{"formula": "Sn(101) (I4₁/amd)/YSF(0001) (P6₃/mmc) interface", "xc": "r²SCAN+rVV10", "remark": "this method failed a lab check: work of separation", "interface separation energy [J m-2]": 0.290}
{"formula": "magnesium chromate (MgCrO₄)", "sg": "Cmcm, #63", "xc": "r²SCAN+rVV10", "net spin moment [μ_B/atom]": 0.00}
{"formula": "TaN(101̄0) (P6̄m2)/HfSiO₄(110) (I4₁/amd) interface", "xc": "r²SCAN+rVV10", "remark": "this method failed a lab check: work of separation", "interface separation energy [J m-2]": 0.980}
{"formula": "SrTiO₃(100) (Pm3̄m) with a NaCl(100) (Fm3̄m) overlayer", "xc": "r²SCAN+rVV10 with HSE06 band edges", "valence band offset of NaCl with respect to SrTiO₃ [eV]": -0.109, "conduction band offset of NaCl with respect to SrTiO₃ [eV]": 3.24}
{"formula": "NdScO₃(100) (Pnma) with a Li₂S(110) (Fm3̄m) overlayer", "xc": "r²SCAN+rVV10 with HSE06 band edges", "remark": "4f levels left out", "valence band offset of Li₂S with respect to NdScO₃ [eV]": 1.09, "conduction band offset of Li₂S with respect to NdScO₃ [eV]": -0.709}
{"formula": "YOI on MoTe2", "xc": "HSE06 with r²SCAN's spin-orbit shift", "computed band gap E_g of MoTe₂ [eV]": 1.37, "computed band gap E_g of YOI [eV]": 4.44}
{"formula": "R-3 CaPdF6(01-12) on P-4m2 AlInP2(100) [zincblende (110)]", "xc": "r²SCAN+rVV10", "interface separation energy [J m-2]": 3.44, "d_min (film–substrate) [Å]": 1.63, "interface dipole Δ [eV]": 0.612}
{"formula": "Ta2Tc", "sg": "I4/mmm", "xc": "r²SCAN+rVV10", "formation enthalpy [eV/atom]": -0.45}
{"formula": "Si(100) (Fd3̄m) with a ZnP₂(001) (P4₃2₁2) overlayer, fit 3", "xc": "r²SCAN+rVV10 with HSE06 band edges", "valence band offset of ZnP₂ with respect to Si [eV]": -0.676, "conduction band offset of ZnP₂ with respect to Si [eV]": 0.333}
{"formula": "Pnma LaYO3(100) on P-4m2 AlInP2(001) [zincblende (100)]", "xc": "r²SCAN+rVV10 with HSE06 band edges", "valence band offset of LaYO₃ with respect to AlInP₂ [eV]": -2.39, "conduction band offset of LaYO₃ with respect to AlInP₂ [eV]": 1.78}
{"formula": "ZrO₂(101) (P4₂/nmc) with a KSmS₂(0001) (R3̄m) overlayer", "xc": "r²SCAN+rVV10 with HSE06 band edges", "remark": "4f levels left out", "valence band offset of KSmS₂ with respect to ZrO₂ [eV]": 5.03, "conduction band offset of KSmS₂ with respect to ZrO₂ [eV]": 2.42}
{"formula": "Fm-3m MgS(100) on Fd-3m Si(100), fit 3", "xc": "r²SCAN+rVV10 with HSE06 band edges", "valence band offset of MgS with respect to Si [eV]": -2.39, "conduction band offset of MgS with respect to Si [eV]": 0.325}
{"formula": "Y₆Al₂N", "sg": "Fm3̄m, #225", "xc": "r²SCAN+rVV10", "work of adhesion to Cu(001) (r2SCAN+rVV10) [J m-2]": 3.02}
{"formula": "Na₂Se(110) (Fm3̄m)/CuInS₂(110) (I4̄2d) interface", "xc": "r²SCAN+rVV10", "interface separation energy [J m-2]": 0.583, "d_min (film–substrate) [Å]": 2.47, "interface dipole Δ [eV]": -1.31}
{"formula": "Pm-3m ScRh3(100) on Fm-3m TaN(100)", "xc": "r²SCAN+rVV10", "interface separation energy [J m-2]": 4.04, "d_min (film–substrate) [Å]": 2.32, "work function difference (ScRh₃ minus TaN) [eV]": 1.87}
{"formula": "Cc Cu2GeS3(010) on I-42d CuGaS2(110)", "xc": "r²SCAN+rVV10 with HSE06 band edges", "valence band offset of Cu₂GeS₃ with respect to CuGaS₂ [eV]": 0.588, "conduction band offset of Cu₂GeS₃ with respect to CuGaS₂ [eV]": -0.366}